Computed values

At the r2SCAN with half a core hole level, an O atom (neighbours Ga at 1.86 Å (which has 4 O), Ga at 1.94 Å (5 O), Zn at 2.05 Å (5 O), In at 2.36 Å (6 O); 2.26 Å from the defect) at an O vacancy (charge +2; the missing O was bonded to 1 In, 2 Ga and 1 Zn; nearest metals In at 2.3 Å, Ga at 2.3 Å, Ga at 2.4 Å, Zn at 2.9 Å and Ga at 3.0 Å) in amorphous mixed oxide of indium, gallium and zinc in the atomic proportions 3:2:1 (1 eV broadening, energy scale calibrated to ZnO's measured peak) (remark: not checked against measurements; a learned potential made the glass) shows a σ<sub>peak</sub> (O K-edge absorption, 1st of 3 peaks) of 1.22 Mb, an O K-edge XAS peak cross-section (peak 2 of 3) of 0.91 Mb and an O K-edge XAS peak height (absolute cross section, 3rd of 3 peaks) of 1.00 Mb.

At the HISS + one-dimensional multiphonon theory with HSE06 coupling level, a N dopant on an O site in hexagonal La<sub>2</sub>O<sub>3</sub> (net spin 1 μB at charge +2 and 0 μB at charge +1) (remark: one charge is never the lowest (negative U); the host also self-traps holes; such values missed their lab check badly, and real capture can be far faster) shows a σ<sub>p</sub> (direct multiphonon, 300 K, q = +1) of 3e-21 cm².

According to harmonic transition-state theory on r2SCAN+rVV10//rev-vdW-DF2, HCHO* → HCO* + H* on Ru(0001) precovered with 5.9 C<sub>2</sub>H<sub>5</sub>/nm² (1.02 nm² cell) (remark: the same calculation in rev-vdW-DF2 missed its lab check on clean surfaces' barriers) has a log10 k<sub>f</sub>(200 °C) in s⁻¹ of 13.0, a log10 k<sub>f</sub>(300 °C) in s⁻¹ of 13.1 and a log10 k<sub>f</sub>(400 °C) in s⁻¹ of 13.1.

At the scalar-relativistic LDA level, a neutral Re atom interacting with a neutral Tl atom in vacuum (lowest electronic state found, classical scattering by the repulsive part of the potential, by centre-of-mass energy) (remark: not checked against measurements) shows a diffusion cross-section Q⁽¹⁾ at E = 100 eV of 5.86 Å², a diffusion cross-section Q⁽¹⁾ at E = 300 eV of 3.85 Å², a diffusion cross-section Q⁽¹⁾ at E = 1000 eV of 2.29 Å² and a diffusion cross-section Q⁽¹⁾ at E = 3000 eV of 1.34 Å².

According to TASK, interstitial Si near the interface of SiO2 on Si(001) (model 3) (1.0 Å into the amorphous SiO2 from interface 1, bonded to 3 O at charge +2, bonded to 1 H + 3 Si at charge 0) (remark: one site in one model; one charge is only metastable; the defect moves or rebonds away from this site; the same calculation in HSE06 missed its lab check) has a (+2/+1) charge transition level above the Si VBM of -1.12 eV.

According to rev-vdW-DF2, the reaction Sc(Me-amd)3* → Sc(CH3NC(CH3)NCH2)(Me-amd)2* + H* on Sc/Si-terminated ScSi(010) (axes c < a < b) (Me-amd: N,N'-dimethylacetamidinate) (remark: this method puts whole depositions too far uphill) has a reaction energy at infinite separation of the adsorbed species of 0.03 eV.

According to TASK on r2SCAN geometries, Zn<sub>2</sub>SnO<sub>4</sub> (P<sub>4122</sub>) containing 7.7×10²⁰ cm⁻³ substitutional Zr on Sn sites (6.25% site fraction) (periodic array of neutral dopants, at the undoped r2SCAN lattice, no spin-orbit coupling) (remark: not checked against measurements) has a calculated undoped band-gap energy E<sub>g0</sub> of 2.894 eV and an energy separation of filled and empty bands in the doped crystal at the calculated k-points of 2.977 eV.

At the HSE06 at r2SCAN's lattice level, a complex of the Cr interstitial and substitutional B in Si (charge 0, C3v symmetry, local vibrational mode: the only one found about its light atoms) (remark: further local modes may be missing) shows a harmonic frequency calculated in the 64-atom host supercell with one k-point of 700 cm⁻¹.

According to PBE0-D3(BJ)/SMD//B3LYP-D4, the H<sub>3</sub>O⁺-promoted hydrolysis of the Si–N bond of the Si3N4 model cluster Si(NH<sub>2</sub>)<sub>2</sub>(OH)-NHSiH<sub>3</sub> in water (6 further explicit waters, etchant at 1 mol/L, associative path) (remark: this method missed its lab check; the change with temperature is unreliable; probably overstates the barrier, as another protonated group would leave first; ωB97M-V's Si-N barriers are far below those from measured etch rates) has a lg(k/s⁻¹) per bond from Eyring theory at 80 °C and c(etchant) = 1 mol/L of 4.1 and a lg(k/s⁻¹) per bond from Eyring theory at 160 °C and c(etchant) = 1 mol/L of 5.8.

At the optB88-vdW//rev-vdW-DF2 level, MoBr<sub>4</sub> on Mo<sub>3</sub>Si(110) with Si termination and an I precoverage of 5.9 per nm² (1.35 nm² cell) (remark: the same calculation in rev-vdW-DF2 missed its lab check on clean surfaces; an adsorbed state may be short-lived) shows an adsorption energy (negative values indicate binding) of -0.56 eV.

According to PBEsol on r2SCAN geometries, one impact of a neutral 35 eV Ar atom on amorphous Si<sub>3</sub>N<sub>4</sub> bearing fluorine and NH in a rearranged geometry (incident along the normal, aimed at a point 0.1 Å from the middle of the widest gap between the top atoms, on a line that passes 0.24 Å from H 1.7 Å below the top and 0.37 Å from N 2.5 Å below the top, slab at 0 K, at the moment of the greatest force on the projectile) (remark: not checked against measurements; one trajectory, not a mean; a learned potential made the glass) has an E<sub>pot</sub> − E<sub>pot</sub>(slab at rest, projectile at ∞) of 10.34 eV.

According to LC-ωPBE-D3(BJ)/SMD//B3LYP-D4, aqueous-phase Si–O bond scission in the SiO<sub>2</sub> cluster model Si(OH)F<sub>2</sub>-OSi(OH)<sub>3</sub> by HO<sub>2</sub>⁻ without O–O cleavage in the anion (3 further explicit waters, etchant at 1 mol/L, associative path) (remark: this method missed its lab check) has an effective activation Gibbs energy at 25 °C (maximum rise above the lowest preceding minimum, reactants and off-path minima included) of 75.2 kJ mol⁻¹ and a lg(k/s⁻¹) per bond from Eyring theory at 25 °C and c(etchant) = 1 mol/L of -0.4.

At the optB88-vdW//rev-vdW-DF2 level, isomerization of cyclic C(CC)CCHCHCH(ads) to CCHCHCHCCC(ads) over Al/Ru-terminated RuAl (110) (remark: the same calculation in rev-vdW-DF2 missed its lab check) shows an energy barrier for the surface reaction from the adsorbed initial state of 0.93 eV.

At the HISS level, substitutional In on an Hf site near the amorphous HfO<sub>2</sub>/amorphous In<sub>3</sub>GaZn<sub>2</sub>O<sub>8</sub> interface (1.2 Å into the amorphous HfO2 from interface 2, at a site bonded to 6 O) (remark: one site in one model; a metastable level in HSE06; involves a charge at which the stack's own anions bond to each other; the same calculation in HSE06 missed its lab check) shows a thermodynamic charge-state transition energy (+1/0) measured from the valence band top of amorphous In<sub>3</sub>GaZn<sub>2</sub>O<sub>8</sub> of 2.08 eV.

At the r2SCAN level, Fe diffusion by exchange with a vacancy in Os (P6<sub>3</sub>/mmc) (on Os's site, paired with a vacancy of Os) shows a Bader atomic charge of iron in the transition-state configuration of 0.53 e, a m_Fe at the TS of 2.45 μ_B, a relaxation volume ΔV<sub>rel</sub> at the transition state of -3.5 Å^3 and a minimum Fe-Os distance at the transition state of 2.41 Å.

According to r2SCAN, an O atom (neighbours Ga at 1.85 Å (which has 4 O), Ga at 1.92 Å (4 O), Ga at 1.97 Å (4 O); 1.42 Å from the defect) at an O vacancy (charge +2; the missing O was bonded to 3 Ga; nearest metals Ga at 2.0 Å, Ga at 2.2 Å, Ga at 2.2 Å, Ga at 3.1 Å and Ga at 3.6 Å) in amorphous GaZnO_x (Ga/Zn = 5/1) (remark: such values missed their lab check; a learned potential made the glass) has a ¹⁷O QCC (C_Q) of 5.25 MHz and an asymmetry η<sub>Q</sub> of the quadrupole coupling tensor of 0.74.

According to r2SCAN with half a core hole, an O atom (neighbours Ga at 1.80 Å (which has 4 O), Ga at 1.89 Å (4 O), Zn at 2.14 Å (5 O)) in amorphous In-Ga-Zn oxide (In:Ga:Zn = 2:3:1) (defect-free, quenched sample 7, 1 eV broadening, energy scale calibrated to ZnO's measured peak) (remark: not checked against measurements; a learned potential made the glass) has a σ<sub>peak</sub> (O K-edge absorption, 1st of 3 peaks) of 1.17 Mb, an O K-edge XAS peak cross-section (peak 2 of 3) of 1.13 Mb and an O K-edge XAS peak height (absolute cross section, 3rd of 3 peaks) of 0.50 Mb.

According to HSE06, a near-interface N dangling bond back-bonded to two Si for Si<sub>3</sub>N<sub>4</sub> on polar GaN faces (2.5 Å into the amorphous Si3N4 from interface 2, the N face, (000-1), of GaN against Si3N4) (remark: one site in one model; this method missed its lab check) has a (+1/0) charge transition level above the VBM of GaN of 1.91 eV and a (0/-1) charge transition level above the VBM of GaN of 1.93 eV.

According to LAK on r2SCAN geometries, an O vacancy holding one H (charge 0; as H on metal; the missing O was bonded to 2 In and 1 Zn; nearest metals In at 2.1 Å, In at 2.2 Å, Zn at 2.8 Å, In at 3.5 Å and Zn at 3.7 Å) in amorphous InZnO_x (In/Zn = 2/1) (remark: not checked against measurements; a learned potential made the glass; it may ionize in a larger cell; this form is never the stable one in HSE06) has an overall ESR hyperfine broadening from In, Ga and H nuclei (standard deviation σ) of 525.7 mT, a residual In, Ga and H hyperfine-induced ESR width without the dominant nucleus (SD of the full spectrum about its centre) of 21.6 mT and a spin participation number divided by the number of atoms in the cell (N ≈ 170) of 0.031.

According to HSE06, a complex of a native N interstitial and a Sc dopant on an Al site in AlN (aluminum nitride) (charge +1, spin 1, about Cs symmetry) (remark: such values missed their lab check; not corrected for spin contamination; values under 150 MHz may be the supercell's) has a spin-spin contribution to the zero-field splitting D of 21226 MHz and a magnitude of the zero-field splitting parameter E (spin-spin contribution only) of 15 MHz.

At the r2SCAN-D4/SMD//B3LYP-D4 level, aqueous-phase Si–N bond cleavage by H2O in the silicon nitride model cluster SiF<sub>3</sub>-N(SiH<sub>3</sub>)<sub>2</sub> (no further explicit waters, etchant at 1 mol/L, associative path) (remark: this method missed its lab check) shows a free energy of the pre-reaction complex with respect to the isolated reactants at 25 °C of 17.4 kJ mol⁻¹, a free energy of the Si–O bond-forming transition state TS1 relative to the isolated reactants at 25 °C of 24.8 kJ mol⁻¹, a Gibbs free energy of the first intermediate (adduct) relative to the separated reactants at 25 °C of 23.6 kJ mol⁻¹, a G(TS2) − G(separated reactants) for H transfer at 25 °C of 103.0 kJ mol⁻¹, a ΔG(IM2) relative to isolated reactants (adduct, T = 25 °C) of 0.1 kJ mol⁻¹ and a Gibbs free energy of TS3 (Si-N bond cleavage) relative to the separated reactants at 25 °C of 3.5 kJ mol⁻¹.

At the r2SCAN+rVV10//rev-vdW-DF2 level, the surface reaction CO(ad) → C(ad) + O(ad) on Rh(211) with coadsorbed carbon at 5.6 atoms/nm² (1.07 nm² cell) (remark: not checked against measurements; the surface itself rearranges; the layer has a lower arrangement that the search missed; the slab's lower magnetic state isn't used) shows a reaction energy at infinite separation of the adsorbed species of 1.12 eV.

At the HSE06 on r2SCAN+rVV10 geometries level, Sr:ZrO<sub>2</sub>, monoclinic P21/c, with Sr on 3.12% of cation sites, compensating V_O on 1.56% and uncompensated V_O on 3.12% of O sites (stress-free, one quasi-random Zr31SrO61 cell) (remark: not checked against measurements) shows a calculated bandgap energy (counting any defect levels) of 1.40 eV.

At the r2SCAN level, AlN (P63mc) with P on 2.78% of the N sites (1.3×10²¹ cm⁻³) (periodic array of neutral dopants, at the undoped r2SCAN lattice, no spin-orbit coupling) (remark: not checked against measurements; the valence band edge is ill-defined) shows a calculated band centre of the P p gap band above the VBM of 0.51 eV, a calculated P-p impurity band bottom relative to E<sub>V</sub> of 0.17 eV, a calculated phosphorus p gap-level top above the VBM of 0.76 eV, an occupancy of the P p level in the band gap of 100 % and a P localization of the in-gap P-p level of 36 %.

According to HSE06, an O vacancy in the interfacial region of orthorhombic Hf<sub>0.5</sub>Zr<sub>0.5</sub>O<sub>2</sub>(100) on amorphous Al<sub>2</sub>O<sub>3</sub> (2.8 Å into the orthorhombic Hf0.5Zr0.5O2 from interface 2, at a site bonded to 2 Hf + 2 Zr) (remark: one site in one model; this method missed its lab check) has an isotropic Zr-91 hyperfine coupling constant of the atom with the largest spin density, charge state -1 of 37.7 MHz.

According to ωB97M-V//ωB97X-D3(BJ), gas-phase OAc elimination from Y(OAc)3⁻ yielding Y(OAc)2⁻ (remark: not checked against measurements; the ion is at best metastable) has a 0 K dissociation energy of 5.50 eV.

According to B3LYP-D4/C-PCM, the intermediate formed during F⁻-induced Si–O scission of the SiO<sub>2</sub> model cluster Si(OH)<sub>2</sub>F-OSi(OH)<sub>3</sub> in water (1 further explicit water, etchant at 1 mol/L, associative path; at this point: adduct) has a Si–O distance to the leaving group of 1.672 Å.

According to r2SCAN with a full core hole, an O atom (neighbours In at 2.11 Å (which has 5 O), In at 2.13 Å (6 O), In at 2.30 Å (5 O), In at 2.38 Å (6 O); 1.7 Å from the defect) at an O vacancy (charge +2; the missing O was bonded to 3 In; nearest metals In at 2.0 Å, In at 2.3 Å, In at 2.7 Å, In at 3.2 Å and In at 3.3 Å) in amorphous In-Zn oxide (In:Zn = 5:1) (remark: such values missed their lab check; a learned potential made the glass) has a shift in the O K-edge absorption threshold with respect to the same atom without the defect of 0.03 eV and an O K-edge absorption centroid shift relative to the same atom without the defect of -0.77 eV.

At the PBEsol level, the band of the symmetric C-H stretch of CH3 bonded to O (one mode per cell) at the reacting site before the step OMe* → H2C=O* + H* (earlier: OMe is adsorbed alone) on Mo(110) (clean) (1.1 nm² cell) shows an avg. bond length (stretching bonds) of 1.103 Å.

According to transition-state theory on r2SCAN+rVV10, the reaction O-H* + SiH3(NiPr2) → O-SiH3* + HNiPr2 (first ligand exchange) on GaN(0001), with OH on three in four of the top Ga atoms and H2O on the rest (1.05 nm² cell) (remark: this method missed its lab check on barriers; other bonds change too; the polar slab has an unscreened field) has a log10 of the rate coefficient in s⁻¹ for the barrier crossing out of an intermediate at 100 °C of 8.9, a log10 of the rate coefficient in s⁻¹ for the barrier crossing out of an intermediate at 200 °C of 9.7, a log10 of the rate coefficient in s⁻¹ for the barrier crossing out of an intermediate at 300 °C of 10.2 and a log10 of the rate coefficient in s⁻¹ for the barrier crossing out of an intermediate at 400 °C of 10.5.

At the RPBE level, one adsorbed Mg atom on the bare (100) surface of TiN (unreacted with the surface) (remark: the same calculation in r2SCAN+rVV10 missed its lab check) shows a binding energy relative to the free atom (positive = bound) of 0.24 eV.

According to r2SCAN, Hf on Ti's site in RuTi (Pm-3m) has a Hf Bader charge of 1.53 e, a magnetic moment on the Hf atom of 0 μ_B, a V<sub>rel</sub> of 5.2 Å^3, a nearest Hf–Ru separation of 2.70 Å and a nearest Hf–Ti separation of 3.10 Å.